Computed values

According to N12, C on the N site (site 2 of 2) in Ti4ZnN3 in P63/mmc, No. 194 (16.7% C) has a near-Fermi-level density of states (DOS, window half-width ≈ 0.4 eV) of 0.530 states/eV per atom.

According to HSE03, AgCuIn4 in Fmmm, No. 69 has a near-Fermi-level density of states (DOS, window half-width ≈ 0.4 eV) of 0.320 states/eV per atom.

At the N12 level, TaW3 in P4/mmm, No. 123 shows a near-Fermi-level density of states (DOS, window half-width ≈ 0.4 eV) of 0.414 states/eV per atom.

According to LDA, a neutral O interstitial in AgIn2 in Fm-3m (24-atom cell) has a near-Fermi-level density of states (DOS, window half-width ≈ 0.4 eV) of 0.355 states/eV per atom.